At the PET-OMAD-S (machine-learned potential) level, CdPb3Se2STe [Cm] shows a lowest optical phonon at the zone centre (negative if imaginary) of 29.82 cm⁻¹.

At the r²SCAN level, VAg3 [Pm-3m] (on the lattice of VPd3) (remark: without LO-TO splitting) shows a highest zone-center phonon frequency of 266 cm⁻¹.

At the HSE06 level, Zr2MoPt [Fm-3m] shows a formation energy of -0.64 eV per atom.

At the r²SCAN level, Mg2TiGeO6 [C2/m] (using the Mg2SiGeO6 cell parameters) shows a mean distance to the nearest neighbour of 1.905 Å and a mean distance from the Ti site to its 6 nearest neighbours of 1.917 Å.

According to r²SCAN, La2NiSi [R3m] (using the La2NiGa cell parameters) has a theoretical band gap of 0.00 eV.

At the rVV10 level, Sn3MoS6Se2 [P3m1] shows a density of states within about 0.4 eV of the Fermi level of 0.294 states/eV per atom.

According to HSE06+BSE, ordered Mg0.75Zn0.25O [C2/m] (pressurized to 4.5 GPa) has a refractive index at 589 nm with excitons of 1.910.

According to HSE06, ordered Zr0.25Ti0.75S2 [R-3m] (pressurized to 3 GPa) has a theoretical band gap of 0.23 eV.